Computed values

gaseous CH2=CHCN, name: acrylonitrile by ωB97X-D3(BJ) -> Hirshfeld charge on the CH2 group 0.10 e, Hirshfeld charge on the CH group 0.05 e, Hirshfeld charge on the C atom that bears no H 0.08 e, Hirshfeld charge on the N atom -0.23 e
gaseous C2H5⁺, singlet, cation of: ethyl radical by ωB97X-D3(BJ) -> Hirshfeld charge on the CH2 group 0.40 e, Hirshfeld charge on the CH3 group 0.60 e